Simulation summary

Compound	Symmetry	Theory	States at the Fermi level [per eV per atom]
GaPdMg₄	#15	r2SCAN meta-GGA	0.35
Al₄Ni₂Ca	#62	r2SCAN meta-GGA	0.37
GaZn₆Mg	#25	r2SCAN meta-GGA	0.24
MgVNi6	P4/mmm	r2SCAN meta-GGA	0.60
CuRu₃Ca₂Ge₄	#115	r2SCAN meta-GGA	0.56
CuNiHf₄Sb₂	#6	r2SCAN meta-GGA	0.63
Rh₆VTi	#123	r2SCAN meta-GGA	0.58
ScPt9In2	P4/mmm	r2SCAN meta-GGA	0.72
SrAg4As2	P42/mnm	r2SCAN meta-GGA	0.16
CuMgCaGe₂	#119	r2SCAN meta-GGA	0.20
Mn₃Ba₈N₈	#12	r2SCAN meta-GGA	0.40
Zn₃PtBa₃	#12	r2SCAN meta-GGA	0.59
Ni₂ScGe	#63	r2SCAN meta-GGA	0.43
Nb₂ScB₄	#71	r2SCAN meta-GGA	0.23
Co3Ge	Cmcm	r2SCAN meta-GGA	0.55
Ni₂ZrLaAs₂	#164	r2SCAN meta-GGA	0.66
ZrNi₂Sr₂S₅	#12	r2SCAN meta-GGA	0.35
Ni7Ge	Fm-3m	r2SCAN meta-GGA	0.85
Zr2Rh3Au	P-3m1	r2SCAN meta-GGA	0.32
La6InSb	P4/mmm	r2SCAN meta-GGA	1.19
AgCu₇	#65	r2SCAN meta-GGA	0.27
La4SiAsTe2	P2/m	r2SCAN+rVV10	0.31
Ca3Ir2B	C2/c	r2SCAN meta-GGA	0.41
AmYN₂	#166	r2SCAN meta-GGA	0.49
Ag₃Ca₂F₈	#12	r2SCAN meta-GGA	0.53
In5Sb	Cmmm	r2SCAN meta-GGA	0.51
Mo₂TiTe₆	#12	r2SCAN+rVV10	0.35
SrYGa	Cmcm	r2SCAN meta-GGA	0.62
Ir₇Mg₄P₆	#229	r2SCAN meta-GGA	0.24
Cr2V4S9	C2/c	r2SCAN meta-GGA	0.40
Ga₂V₂Ta	#12	r2SCAN meta-GGA	0.50
Pd₄RhFe₄	#139	r2SCAN meta-GGA	0.52